Simulation summary

Crystal  System  Theory  Remark  Harmonic frequency [cm^-1]
α-cristobalite SiO2(101) with 4.9 single silanols per nm²  gain peak (mostly the antisymmetric C-H stretch of CH3 bonded to C) in the infrared difference spectrum (after less before, reacting groups only, field normal to the surface, 20 cm-1 line width) of the step O-SiMe3* + SiH2(NEt2)2 → O-SiH2(NEt2)* + SiMe3(NEt2) (earlier: SiMe3(NMe2) binds at O-H and loses NMe2 as HNMe2), 1.6 nm² cell  r2SCAN+rVV10  such values missed their lab check in r2SCAN+rVV10; the product may have lower forms  3107